{"compound": "tetragonal Sr₂Ir₃PdSn₄", "space_group": "P4̄m2", "method": "r2SCAN meta-GGA", "heat of formation [eV per atom]": -0.57}
{"compound": "tetragonal La₆CoCl₁₁", "space_group": "P4₂/n", "method": "r2SCAN+rVV10", "average partial charge on lanthanum by Bader partitioning [e]": 1.73, "average partial charge on cobalt by Bader partitioning [e]": -1.95, "average partial charge on chlorine by Bader partitioning [e]": -0.77}
{"compound": "trigonal K₂LiCrH₆", "space_group": "P3̄m1", "method": "r2SCAN meta-GGA", "heat of formation [eV per atom]": -0.34}
{"compound": "Na3Bi2USe6", "space_group": "C2/m", "method": "r2SCAN+rVV10 shifted to the HSE06 gap", "index of refraction at 19° to the a-axis for a wavelength of 589 nm": 2.83, "principal refractive index at 589 nm (axis inclined 8° to c)": 2.81, "real part of the refractive index at 589 nm with the electric field 15° off the b axis": 3.00}
{"compound": "Mg30CrTiO32", "space_group": "P4/mmm", "method": "r2SCAN+U", "calculated bandgap energy [eV]": 1.52}
{"compound": "tetragonal SrLa₂SnN", "space_group": "P4/mmm", "method": "r2SCAN+rVV10", "average imaginary part of the interband relative permittivity (800–2500 nm)": 11}
{"compound": "orthorhombic ScPd₃Zn₂", "space_group": "Cmmm", "method": "r2SCAN meta-GGA", "remark": "metallic, and in good metals electrons carry most of the heat", "Pugh ratio (K/G)": 2.91, "longitudinal wave velocity [km/s]": 4.80, "transverse elastic wave velocity vt [km/s]": 2.33, "Debye sound velocity vD [km/s]": 2.62, "characteristic Debye temperature Θ [K]": 316, "κL,min [W/(m K)]": 0.86}
{"compound": "tetragonal VMnNi₂", "space_group": "P4/mmm", "method": "r2SCAN meta-GGA", "plasma energy [eV]": 3.62, "rms Fermi velocity ⟨v_F²⟩^(1/2) [×10⁵ m/s]": 3.98, "figure of merit ρ0λ [×10⁻¹⁶ Ω m²]": 16.3, "minimum plasma frequency [eV]": 3.56, "maximum Drude plasma frequency [eV]": 3.75, "ρλ product along the best axis [×10⁻¹⁶ Ω m²]": 15.2}
{"compound": "monoclinic Li₅Mn₂CrO₈", "space_group": "C2/m", "method": "r2SCAN+U", "Mn–O nearest-neighbor distance [angstrom]": 1.89, "Cr–O nearest-neighbor distance [angstrom]": 1.97, "Li–O nearest-neighbor distance [angstrom]": 2.02}
{"compound": "triclinic FePd₂Au₃", "space_group": "P1̄", "method": "r2SCAN meta-GGA", "B0 [GPa]": 164}
{"compound": "monoclinic La₄YTe₇", "space_group": "Cm", "method": "r2SCAN+rVV10", "atomic volume [Å³ per atom]": 35.4}
{"compound": "BiSCl", "space_group": "Pnma", "method": "r2SCAN+rVV10", "electron effective mass along [010] [m₀]": 0.30, "a-axis electron effective mass [m₀]": 0.97, "electron effective mass along c [m₀]": 1.6}
{"compound": "triclinic C₁₄H₁₂N₂O₈", "space_group": "P1̄", "method": "r2SCAN+rVV10", "per-atom electron population of the occupied N(2p) states": 3.4, "VBM-referenced center of mass of the occupied N 2p partial DOS [eV]": -6.68}
{"compound": "ScAsO3", "space_group": "C2/c", "method": "r2SCAN meta-GGA", "mean Bader basin volume V_Bader of Sc [Å3]": 8.8, "mean Bader basin volume V_Bader of As [Å3]": 15.9, "mean Bader basin volume V_Bader of O [Å3]": 14.5}
{"compound": "tetragonal La₂CuBi₄", "space_group": "P4̄m2", "method": "r2SCAN+rVV10", "heat of formation [eV per atom]": -0.75}
{"compound": "tetragonal La₅Sn₂Bi", "space_group": "I4/mcm", "method": "r2SCAN meta-GGA", "calculated bandgap energy [eV]": 0.00}